First-principles data

Q³ α-cristobalite SiO$_2$(101) surface (4.9 SiOH nm⁻²), band of the O-H stretch of hydrogen-bonded OH bonded to Si (the lower in wavenumber of 2 such; one mode per cell) at the reacting site after the step O-H* + SiMe3(OEt) → O-SiMe2(OEt)* + CH4, 1.6 nm² cell by r2SCAN+rVV10 (remark: the product may have lower forms) → mean length of the stretching bonds 0.979 Å, Cartesian force constant between the bond's two atoms (along the bond) 41.0 eV/Å², hydrogen-bond length from H to O 1.83 Å